rev-vdW-DF2 predicts that Pb3ZnSeTe3 [Amm2] has a calculated energy band gap of 0.81 eV.

SCAN gives Ir2B3 [P6_3/mmc] a calculated energy band gap of 0.00 eV.

HSE gives MgZrO3 [Imma] a calculated energy band gap of 4.78 eV.

HSE03 gives V4InGaC2 [P-6m2] a calculated energy band gap of 0.00 eV.